- *H₂O → *OH + *H on PF₃*-precovered Ru(0001), 2.9 PF₃* nm⁻², in-plane cell area 1.02 nm²: harmonic transition-state theory on rev-vdW-DF2 (remark: this method missed its lab check on clean surfaces' barriers) log10 k_f(200 °C) in s⁻¹ 4.6, log10 k_f(300 °C) in s⁻¹ 5.9, log10 k_f(400 °C) in s⁻¹ 6.9, log10 of the reverse reaction rate per site in s⁻¹ at unit coverages and 300 °C 2.5
- tetragonal SrTiO₃, Rh substituting for Ti, charge +1, spin 1, about C1 symmetry, nucleus: O with 1 Rh at 1.86 Å, 1 Ti at 2.14 Å and 2 Sr at 2.68 to 2.75 Å, 1.86 Å from the atom with the most spin: DD-PBE0 on HSE06 geometries (remark: some of the distortion may be the host's own) isotropic ¹⁷O hyperfine constant A_iso -9.11 MHz, ¹⁷O dipolar hyperfine coupling T (A∥ = a_iso + 2T) 12.7 MHz, eQV_zz/h at the ¹⁷O nucleus -3.70 MHz, Voronoi spin population of the atom 0.309 electrons
- monoclinic ZrO2 (P21/c), Si on Zr's site next to Y on Zr's site, charge 0, spin 1/2, about C1 symmetry, nucleus: O with 3 Zr at 2.12 to 2.27 Å and 1 O at 2.18 Å, with the most spin: r²SCAN on HSE06 geometries (remark: a lower, rearranged state exists; in a test radical the isotropic part was over 25% off the all-electron value) isotropic ¹⁷O hyperfine constant A_iso -71.9 MHz, ¹⁷O dipolar hyperfine coupling T (A∥ = a_iso + 2T) -92.3 MHz
- wurtzite GaN (P6₃mc, hexagonal), Ni substituting for Ga, orientation-averaged, defect charge -1, spin moment 2 μ_B, concentration 1·10²⁰ cm⁻³, neglecting scattering by free electrons and holes: r²SCAN + T-matrix and Boltzmann transport (remark: this method missed its lab check on dopants that give free carriers; the defect's scattering is probably a little low; leaves out scattering by the defect's spin or reorientation) κ_L reduction at 300 K 45 %, defect contribution to the thermal resistivity at 300 K 3.4 m K/kW
- MgO (Fm-3m), vanadium (V, which isn't a vacancy) on Mg's site, charge +3: DFT-r2SCAN (remark: such values missed their lab check) initial-state contribution to the O 1s XPS binding-energy shift from the pristine crystal, averaged over 6 atoms 1.9 Å from the defect centre 2.76 eV
- the aqueous cleavage of the Ge-O bond of Ge(OGeH3)2(OH)-OGeH3 (a cluster model of GeO2) by HF, 3 further explicit waters, etchant at 1 mol/L, associative path: PBE0-D3(BJ)/SMD//B3LYP-D4 (remark: this method missed its lab check) effective activation Gibbs energy at 25 °C (maximum rise above the lowest preceding minimum, reactants included) 46.9 kJ/mol, log₁₀(k_TST/s⁻¹) per bond (25 °C, [etchant] = 1 M) 4.6
- cubic BN, Be substituting for B paired with a vacant N site, charge -1, spin 1/2, about Cs symmetry, nucleus: Be with 3 N at 1.67 to 1.70 Å, part of the defect, 2.48 Å from the atom with the most spin: r²SCAN on HSE06 geometries ⁹Be isotropic hyperfine interaction constant a 5.95 MHz, ⁹Be dipolar HFC constant A_dip (A∥ = A_iso + 2A_dip) -0.97 MHz, quadrupole interaction constant eQV_zz/h for ⁹Be 0.74 MHz, Voronoi spin population of the atom 0.026 electrons
- CHCHCH* → C₂H₂* + CH* on Pt(111): harmonic transition-state theory on optB88-vdW//rev-vdW-DF2 (remark: the same calculation in rev-vdW-DF2 missed its lab check on barriers) log10 k_f(200 °C) in s⁻¹ 1.9, log10 k_f(300 °C) in s⁻¹ 3.9, log10 k_f(400 °C) in s⁻¹ 5.4, log10 of the reverse reaction rate per site in s⁻¹ at unit coverages and 300 °C -0.2
- diamond (C), B–vacancy pair, μ_tot(q = -2) = 1 μB, μ_tot(q = -3) = 0 μB: DFT-r2SCAN (remark: the pair isn't bound at some charges; an unsure charge correction; one charge would lose its carrier to a band; the carrier changes its orbital on the way; from an extrapolated curve; such barriers missed their lab check, and real ones can be far lower) classical electron-capture energy barrier from the crossing of the configuration-coordinate curves, initial charge -2 0.23 eV
- reaction Ru(EtCp)2(g) + Al(C2H5)3(g) → RuAl(s) + 11/6 EtCpH(g) + 7/2 C2H4(g) + 1/6 CH4(g), EtCpH: 1-ethylcyclopentadiene: ωB97M-V with measured sublimation enthalpies and rev-vdW-DF2's formation energy of the solid (remark: this method missed its lab check) change in enthalpy on reaction, ΔH, at 298 K 1.48 eV
- NH₄⁺-assisted cleavage by F⁻ of the Ge–Si bond in a GeH(OH)₂-SiH₃ cluster representing SiGe in water, 3 extra explicit H2O, [preassociated etchant] = 1 M, associative mechanism: ωB97M-V/SMD//B3LYP-D4 (remark: this method missed its lab check; ωB97M-V's barriers for Ge and SiGe are far above those from measured etch rates) effective activation Gibbs energy at 25 °C (maximum rise above the lowest preceding minimum, reactants included) 137.4 kJ/mol, log10 k (Eyring, per bond, k in s⁻¹, 25 °C, 1 M preassociated etchant) -11.3
- clean AlN(101̄0), ordered monolayer of the phosphonic acid C6H7O3P (R-PO(OH)2 → RPO3H* + H*, R = phenyl, H* on a surface anion): r²SCAN+rVV10 on rev-vdW-DF2 geometries (remark: not checked against measurements; a small difference, which magnifies errors; at one density or more, protons moved, so the layer isn't quite the equation's product; at one density or more, the molecules pull a cation off the surface, and may etch it) incremental reaction energy per added molecule (3.24 → 4.32 nm⁻², negative if exothermic) -3.4 eV